* chalcopyrite ZnGeP2 in I-42d, -0.5% biaxial strain in the (001) plane: DD-RSH-CAM calculated E$_{g}$^dir 2.068 eV; vs experimental value: unstrained ZnGeP2 (chalcopyrite, I-42d): smallest direct gap = 2.34 eV (298 K, at Gamma)
* Ag2Cu3 in R-3m: EAM (force field) volume 15.3 Å^3/atom
* CuSbSe in Pnma, No. 62: HSE E$_{f}$ -0.23 eV/atom
* Hf$_{3}$CN$_{2}$ in Immm, No. 71: PET-OMAD-S (machine-learned potential) G$_{VRH}$ 168.4 GPa, E$_{Hill}$ 413.1 GPa, ν$_{H}$ 0.227, polycrystalline longitudinal sound velocity 5.906 km s⁻¹, speed of sound (shear waves, polycrystal) 3.510 km s⁻¹, Debye temperature Θ$_{D}$ from the average sound velocity 510.4 K